| compound | case | theory | result |
|---|---|---|---|
| rock-salt titanium nitride | uniaxially strained by -1% along [111] | GFN1-xTB (tight binding) | energy relative to the unstrained cell 0.656 meV/atom; uniaxial stress, positive in tension -2.683 GPa |
| Nowotny–Juza lithium zinc phosphide | at 8 GPa | DFT (PBEsol) | lowest optical phonon at the zone centre (negative if imaginary) 276.1 cm⁻¹; mean lattice thermal conductivity at 300 K 22.81 W/(m K); mean lattice thermal conductivity at 300 K with a single isotope of each element 23.71 W/(m K) |